First-principles data

orthorhombic Ba₆Pd₂Pt (Pnnm) / DFT-r2SCAN / mean Bader charge (Ba): 0.88 e / mean Bader charge (Pd): -1.71 e / mean Bader charge (Pt): -1.83 e
tetragonal Hf₃VRh₂ (P4/mmm) / DFT-r2SCAN / mean Bader charge (Hf): 1.25 e / mean Bader charge (V): -0.38 e / mean Bader charge (Rh): -1.69 e
trigonal BaCrIO₆ (P312) / DFT-r2SCAN / mean Bader charge (Ba): 1.72 e / mean Bader charge (Cr): 1.88 e / mean Bader charge (I): 3.57 e / mean Bader charge (O): -1.19 e
tetragonal Ag₆InAl (P4/mmm) / DFT-r2SCAN / mean Bader charge (Ag): -0.24 e / mean Bader charge (In): 0.44 e / mean Bader charge (Al): 1.01 e
monoclinic ZrTi₅N₆ (C2/m) / DFT-r2SCAN / mean Bader charge (Zr): 2.06 e / mean Bader charge (Ti): 1.82 e / mean Bader charge (N): -1.86 e
tetragonal MgCuSn₂P₄ (I4̄) / DFT-r2SCAN / mean Bader charge (Mg): 1.60 e / mean Bader charge (Cu): 0.33 e / mean Bader charge (Sn): 0.98 e / mean Bader charge (P): -0.97 e
C18H36Cl4N8O6Pt (P-1) / r2SCAN+rVV10 / mean Bader charge (N): -0.95 e / mean Bader charge (H): 0.12 e / mean Bader charge (Pt): 1.23 e / mean Bader charge (C): 0.53 e / mean Bader charge (O): -0.95 e / mean Bader charge (Cl): -0.45 e
tetragonal TiPt₂Au (P4/mmm) / DFT-r2SCAN / mean Bader charge (Ti): 1.70 e / mean Bader charge (Pt): -0.73 e / mean Bader charge (Au): -0.23 e
LaAuAs2 (P4/nmm) / DFT-r2SCAN / mean Bader charge (La): 1.62 e / mean Bader charge (Au): -0.29 e / mean Bader charge (As): -0.66 e
orthorhombic Rb₃LiPb₄ (Cmcm) / DFT-r2SCAN / mean Bader charge (Rb): 0.73 e / mean Bader charge (Li): 0.86 e / mean Bader charge (Pb): -0.76 e
cubic V₆CoAu (Pm3̄) / DFT-r2SCAN / mean Bader charge (V): 0.59 e / mean Bader charge (Co): -1.45 e / mean Bader charge (Au): -2.09 e
RbAsTe2 (P1) / r2SCAN+rVV10 / mean Bader charge (Rb): 0.82 e / mean Bader charge (As): 0.03 e / mean Bader charge (Te): -0.42 e
tetragonal Ag₂Au₅Zn₂In (P4/mbm) / DFT-r2SCAN / mean Bader charge (Ag): 0.17 e / mean Bader charge (Au): -0.45 e / mean Bader charge (Zn): 0.53 e / mean Bader charge (In): 0.82 e
Ca2Ni3GaAs4 (P-4m2) / DFT-r2SCAN / mean Bader charge (Ca): 1.41 e / mean Bader charge (Ni): -0.15 e / mean Bader charge (Ga): 0.44 e / mean Bader charge (As): -0.70 e
orthorhombic Rb₂LiAlP₂ (Ibam) / r2SCAN+rVV10 / mean Bader charge (Rb): 0.73 e / mean Bader charge (Li): 0.87 e / mean Bader charge (Al): 2.11 e / mean Bader charge (P): -2.22 e
Be2MnBr6 (Ibam) / r2SCAN+U+rVV10 / mean Bader charge (Be): 1.69 e / mean Bader charge (Mn): 1.33 e / mean Bader charge (Br): -0.78 e